Calculated properties

With PBEsol, we obtain for rhombohedral lutetium scandium oxide (R3c, rhombohedral) an ε_s of 17.9.